rutile O2Ti, (001) biaxial strain, ε = +1.2% by GW (G₀W₀@PBE) -> theoretical minimum direct band gap 3.208 eV [lab value: unstrained O2Ti (rutile, P42/mnm): smallest direct gap 3.2 eV]